First-principles data

Compound; Symmetry; System; Theory; Remark; Result
wurtzite aluminum nitride; No. 186; Ca-on-Al substitution next to a Hf-on-Al substitution (Ca_{Al}–Hf_{Al}), charge -1, spin 1/2, about C1 symmetry, nucleus: N with 4 Al at 1.87 to 1.90 Å, 3.59 Å from the atom with the most spin; DD-PBE0 on HSE06 geometries; -; "¹⁴N isotropic hyperfine coupling constant 20.2 MHz; nitrogen-14 anisotropic hyperfine parameter (A∥ − a)/2 1.47 MHz; ¹⁴N nuclear quadrupole coupling constant -0.29 MHz; spin-up minus spin-down electron count in the atom's Voronoi cell 0.042 electrons"
h-boron nitride; No. 194; C-on-N substitution next to a B-site vacancy (C_{N}–V_{B}), at the measured lattice, charge -1, spin 1/2, about C1 symmetry, nucleus: N with 3 B at 1.42 to 1.63 Å, part of the defect, 2.82 Å from the atom with the most spin; HSE06; a lower, rearranged state exists; "¹⁴N isotropic hyperfine coupling constant 0.15 MHz; nitrogen-14 anisotropic hyperfine parameter (A∥ − a)/2 0.28 MHz; ¹⁴N nuclear quadrupole coupling constant -2.73 MHz; asymmetry of the EFG tensor 0.54; spin-up minus spin-down electron count in the atom's Voronoi cell 0.003 electrons; PAW-sphere p spin population of the atom 0.002 electrons"